Calculated properties

## monoclinic ZrO2, hafnium–gallium complex (HfZr–GaZr), charge 0, spin 1/2, about C1 symmetry, nucleus: Ga with 6 O at 1.91 to 2.17 Å, part of the defect, 2.17 Å from the atom with the most spin
HSE06 results
remark: a lower, rearranged state exists; the isotropic part lacks core polarization
⁶⁹Ga principal hyperfine coupling constant (smallest in magnitude): -39.0 MHz
middle principal value of A(⁶⁹Ga) by magnitude: -39.6 MHz
⁶⁹Ga principal hyperfine coupling constant (largest in magnitude): -41.4 MHz

## monoclinic Ga2O3, zinc–nitrogen complex (ZnGa–NO), charge +2, spin 1, on the Ga site with 4 O at a mean 1.84 Å and the O site with 3 Ga at a mean 1.91 Å, about C1 symmetry, nucleus: Ga with 5 O at 1.89 to 2.04 Å, 2.44 Å from the atom with the most spin
HSE06 results
remark: the ground state is unsure; the isotropic part lacks core polarization
⁶⁹Ga principal hyperfine coupling constant (smallest in magnitude): -6.04 MHz
middle principal value of A(⁶⁹Ga) by magnitude: -17.2 MHz
⁶⁹Ga principal hyperfine coupling constant (largest in magnitude): -17.5 MHz

## zinc-blende GaAs (space group F-43m), W on Ga's site, charge +1, spin 1, about Td symmetry, nucleus: Ga with 4 As at 2.45 to 2.49 Å, 4.04 Å from the atom with the most spin, mean of 12 alike
HSE06 results
remark: the isotropic part lacks core polarization
⁶⁹Ga principal hyperfine coupling constant (smallest in magnitude): 49.7 MHz
middle principal value of A(⁶⁹Ga) by magnitude: 49.7 MHz
⁶⁹Ga principal hyperfine coupling constant (largest in magnitude): 58.7 MHz

## wurtzite GaN (space group P63mc), Al on Ga's site next to Be on Ga's site, charge 0, spin 1/2, about Cs symmetry, nucleus: Ga with 4 N at 1.94 to 1.95 Å, 4.39 Å from the atom with the most spin, mean of 2 alike
HSE06 results
remark: the isotropic part lacks core polarization
⁶⁹Ga principal hyperfine coupling constant (smallest in magnitude): -5.15 MHz
middle principal value of A(⁶⁹Ga) by magnitude: -7.20 MHz
⁶⁹Ga principal hyperfine coupling constant (largest in magnitude): -7.54 MHz

## zinc-blende GaP (space group F-43m), osmium dopant on a gallium site (OsGa), charge 0, spin 1/2, about C3v symmetry, nucleus: Ga with 4 P at 2.36 to 2.37 Å, 3.93 Å from the atom with the most spin, mean of 3 alike
HSE06 results
remark: the isotropic part lacks core polarization
⁶⁹Ga principal hyperfine coupling constant (smallest in magnitude): 186 MHz
middle principal value of A(⁶⁹Ga) by magnitude: 188 MHz
⁶⁹Ga principal hyperfine coupling constant (largest in magnitude): 215 MHz